## PdCrO4 in I41md, Mo_Cr center, on 1 of 4 sublattice sites
DFT (r2SCAN) results
remark: doubtful
substitution energy: -0.67 eV

## CsAg2Br3 in Cmcm, Cl_Br center (4-fold site), on 1 of 12 sublattice sites
DFT (r2SCAN) results
substitution energy: -0.12 eV

## HfTi2VN4 in P4mm, Mo_Ti center (site 1 of 2), on 1 of 8 sublattice sites
DFT (r2SCAN) results
remark: doubtful
substitution energy: 3.28 eV

## MoCoGa in F-43m, Ni substituting for Co, 1 in 8
DFT (PBEsol) results
remark: doubtful
substitution energy: 0.51 eV

## BaLa2Se3 in P-3m1, Te substituting for Se (next to 3 Ba and 3 La), 1 in 12
r²SCAN+SOC results
remark: doubtful: it includes the strain energy of another functional's geometry
substitution energy: 0.88 eV

## A-site-ordered perovskite LaRu4Cu3O12, F_O center, on 1 of 24 sublattice sites
DFT (PBEsol) results
substitution energy: -0.12 eV

## Hf3Ni2Si4 in C2/m, Ge substituting for Si (3-fold site), 1 in 12
vdW-DF3-opt2 results
remark: doubtful: it includes the strain energy of another functional's geometry
substitution energy: 0.54 eV

## Ba3LaTe4 in Cmmm, K substituting for Ba (site 1 of 2), 1 in 12
DFT (PBEsol) results
substitution energy: 0.86 eV